1. SH⁻ formation from gaseous Nb(SH)2 by electron-induced ion-pair dissociation, leaving Nb(SH)⁺: ωB97M-V//ωB97X-D3(BJ) (remark: not checked against measurements) thermochemical threshold energy at 0 K 8.34 eV
2. the gas-phase dissociative ionization e⁻ + Mg(NMe2)2 → Mg(NMe2) + NMe2⁺ + 2 e⁻: ωB97M-V//ωB97X-D3(BJ) (remark: not checked against measurements; a ground state's spin is unsure; the ion is taken intact, though it has a lower isomer) thermochemical threshold energy at 0 K 11.73 eV
3. dissociative electron attachment to gas-phase TaF2Cl2 yielding TaFCl2⁻ + F: CCSD(T)//ωB97X-D3(BJ) (remark: not checked against measurements) thermochemical threshold energy at 0 K 4.52 eV
4. the gas-phase dissociative electron attachment e⁻ + GeBr2 → GeBr⁻ + Br: CCSD(T)//ωB97X-D3(BJ) (remark: not checked against measurements) thermochemical threshold energy at 0 K 1.97 eV
5. electron-impact cracking of SnCl3(OH) gas to SnCl2(OH)⁺ + Cl + 2e⁻: CCSD(T)//ωB97X-D3(BJ) (remark: not checked against measurements) thermochemical threshold energy at 0 K 12.10 eV
6. gas-phase dissociative ionization e⁻ + SiMe3(SMe) → SiMe3 + SMe⁺ + 2 e⁻: ωB97M-V//ωB97X-D3(BJ) (remark: not checked against measurements) thermochemical threshold energy at 0 K 13.12 eV
7. the gas-phase ion-pair formation e⁻ + ReO3H → ReO3⁻ + H⁺ + e⁻: ωB97M-V//ωB97X-D3(BJ) (remark: not checked against measurements) thermochemical threshold energy at 0 K 13.28 eV
8. the gas-phase dissociative ionization e⁻ + MoH2F3 → MoHF3⁺ + H + 2 e⁻: PBE0-D3(BJ)//ωB97X-D3(BJ) (remark: not checked against measurements) thermochemical threshold energy at 0 K 11.20 eV
9. electron-impact cracking of TiOI2 gas to TiI2⁺ + O + 2e⁻: B2GP-PLYP-D3(BJ)//ωB97X-D3(BJ) (remark: not checked against measurements) thermochemical threshold energy at 0 K 14.59 eV
10. gas-phase dissociative ionization e⁻ + Mo(cod)(CO) → Mo(cod)⁺ + CO + 2 e⁻, cod: 1,5-cyclooctadiene: PBE0-D3(BJ)//ωB97X-D3(BJ) (remark: not checked against measurements; a ground state's spin is unsure) thermochemical threshold energy at 0 K 7.76 eV
11. gas-phase dissociative ionization e⁻ + allyl → CH2CHCH⁺ (rearranged) + H + 2 e⁻, parent molecule: allyl radical: CCSD(T)//ωB97X-D3(BJ) (remark: not checked against measurements) thermochemical threshold energy at 0 K 12.06 eV
12. gas-phase ion-pair formation e⁻ + MoOCl(OiPr) → MoCl(OiPr)⁺ + O⁻ + e⁻: PBE0-D3(BJ)//ωB97X-D3(BJ) (remark: not checked against measurements) thermochemical threshold energy at 0 K 12.36 eV
13. electron-impact cracking of SeO2F gas to SeO2⁺ + F + 2e⁻: CCSD(T)//ωB97X-D3(BJ) (remark: not checked against measurements) thermochemical threshold energy at 0 K 13.42 eV
14. the gas-phase dissociative ionization e⁻ + nBuNH2 → NH2CH2CH2 + C2H5⁺ + 2 e⁻, parent molecule: butylamine: r²SCAN-D4//ωB97X-D3(BJ) thermochemical threshold energy at 0 K 11.61 eV
15. gas-phase dissociative ionization e⁻ + AlMe(NMe2) → AlMe⁺ + NMe2 + 2 e⁻: B2GP-PLYP-D3(BJ)//ωB97X-D3(BJ) (remark: not checked against measurements) thermochemical threshold energy at 0 K 10.11 eV
16. gas-phase dissociative ionization e⁻ + GaEt → Ga⁺ + C2H5 + 2 e⁻: r²SCAN-D4//ωB97X-D3(BJ) (remark: not checked against measurements) thermochemical threshold energy at 0 K 8.37 eV
17. gas-phase dissociative electron attachment e⁻ + SiMe3(SH) → SiMe3 + SH⁻: PBE0-D3(BJ)//ωB97X-D3(BJ) (remark: not checked against measurements) thermochemical threshold energy at 0 K 1.75 eV
18. the gas-phase ion-pair formation e⁻ + MoO2(NMe2)2 → MoO(NMe2)2⁺ + O⁻ + e⁻: PBE0-D3(BJ)//ωB97X-D3(BJ) (remark: not checked against measurements) thermochemical threshold energy at 0 K 11.36 eV
19. gas-phase dissociative ionization e⁻ + WCp2H2 → WCp2H⁺ + H + 2 e⁻: r²SCAN-D4//ωB97X-D3(BJ) (remark: not checked against measurements) thermochemical threshold energy at 0 K 9.00 eV
20. gas-phase ion-pair formation e⁻ + (SiMe2O)3 → C6H17O3Si3⁺ (SMILES [CH2][Si]1(C)O[Si](C)(C)O[Si](C)(C)O1) (rearranged) + H⁻ + e⁻, parent molecule: hexamethylcyclotrisiloxane: PBE0-D3(BJ)//ωB97X-D3(BJ) (remark: not checked against measurements) thermochemical threshold energy at 0 K 9.71 eV
21. electron-impact cracking of TaH2Cl2 gas to TaHCl2⁺ + H + 2e⁻: CCSD(T)//ωB97X-D3(BJ) (remark: not checked against measurements) thermochemical threshold energy at 0 K 10.82 eV
22. gas-phase ion-pair formation e⁻ + Si(iBu)F3 → Si(iBu)F2⁺ + F⁻ + e⁻: B2GP-PLYP-D3(BJ)//ωB97X-D3(BJ) (remark: not checked against measurements) thermochemical threshold energy at 0 K 10.69 eV
23. gas-phase dissociative electron attachment e⁻ + NHiPr → iPr⁻ + NH, parent molecule: isopropylaminyl radical: r²SCAN-D4//ωB97X-D3(BJ) (remark: not checked against measurements) thermochemical threshold energy at 0 K 3.57 eV
24. the gas-phase ion-pair formation e⁻ + MoO2Cl(OiPr) → MoO2(OiPr)⁺ + Cl⁻ + e⁻: r²SCAN-D4//ωB97X-D3(BJ) (remark: not checked against measurements) thermochemical threshold energy at 0 K 9.14 eV